crystal; space group; case; theory; result
Zn3Rh3Ir3VTa2; Imm2; -; DFT-r2SCAN; "mean density of states in a window of roughly ±0.4 eV centred on EF 0.360 states/eV per atom; maximum phonon frequency at Γ (simulation cell) 232.0 cm⁻¹; E_mix (ref. TaIrRhZn and VIrRhZn, both I-4m2) 0.772 meV atom⁻¹"
TaMo3; Immm; -; r²SCAN+SOC; mean density of states in a window of roughly ±0.4 eV centred on EF 0.483 states/eV per atom
ordered Mo0.75W0.25Ge2; Immm; -; DFT-r2SCAN; "mean density of states in a window of roughly ±0.4 eV centred on EF 0.206 states/eV per atom; maximum phonon frequency at Γ (simulation cell) 265.6 cm⁻¹; E_mix (ref. WGe2 and MoGe2, both I4/mmm) -1.220 meV atom⁻¹"
FeIr3; P4/mmm; +1.5% biaxial strain in the (001) plane; PBEsol+SOC; "mean density of states in a window of roughly ±0.4 eV centred on EF 1.103 states/eV per atom; highest spin magnetic moment among all atomic sites 2.361 Bohr magnetons; maximum on-site orbital magnetic moment (absolute value) 0.113 Bohr magnetons"
Sn5GeSi3C3; Cm; (010) in-plane biaxial strain of +2%, no out-of-plane cell relaxation; DFT-r2SCAN; "mean density of states in a window of roughly ±0.4 eV centred on EF 0.098 states/eV per atom; E_strained − E_unstrained 10.80 meV atom⁻¹; half-trace of the in-plane stress tensor (compression negative) 4.002 GPa"
VSnO4; I41md; -; DFT-PBEsol; "mean density of states in a window of roughly ±0.4 eV centred on EF 0.345 states/eV per atom; spin polarisation near the Fermi level 96.43 %; Voigt–Reuss–Hill shear modulus 92.76 GPa; E_Hill 243.0 GPa; maximum phonon frequency at Γ (simulation cell) 739.3 cm⁻¹; highest spin magnetic moment among all atomic sites 0.862 Bohr magnetons"
AlAgCo2; Fmmm; -; PBEsol+SOC; "mean density of states in a window of roughly ±0.4 eV centred on EF 1.349 states/eV per atom; highest spin magnetic moment among all atomic sites 1.179 Bohr magnetons; maximum on-site orbital magnetic moment (absolute value) 0.100 Bohr magnetons"
TiVB4; P6/mmm; 2 + 2 superlattice; DFT-HSE06; mean density of states in a window of roughly ±0.4 eV centred on EF 0.223 states/eV per atom